Simulation summary

DFT-r2SCAN gives tetragonal Ti<sub>6</sub>NbZn [#123] a Ti 3d orbital occupancy per atom of 3.0, a Ti 3d-band center vs. E<sub>F</sub> (occupied states) of -1.22 eV, a Nb 4d orbital occupancy per atom of 4.6, a Nb 4d-band center vs. E<sub>F</sub> (occupied states) of -1.56 eV, a Zn 3d orbital occupancy per atom of 9.9 and a Zn 3d-band center vs. E<sub>F</sub> (occupied states) of -7.02 eV.

DFT-HSE06 predicts that brownmillerite Ca<sub>2</sub>Co<sub>2</sub>O<sub>5</sub> [#57] has a magnitude of the largest Co magnetic moment within atomic spheres of 2.84 μ_B and a magnitude of the largest O magnetic moment within atomic spheres of 0.28 μ_B.

r2SCAN+U predicts that CuMnPdO4 [Imma] has a ∂E<sub>g</sub>/∂p of 0.2 meV/GPa, a theoretical bandgap volume deformation potential α<sub>V</sub> of -0.03 eV, a theoretical slope of the minimum direct gap vs. ln(V/V<sub>0</sub>) of -0.01 eV, a logarithmic volume derivative of the magnetic moment of 0.26 and a bulk modulus B of 164 GPa.

DFT-r2SCAN gives orthorhombic Mg<sub>4</sub>ZnGa<sub>2</sub> [#63] a (ρλ)_max (worst transport axis) of 16.1 ×10⁻¹⁶ Ω m².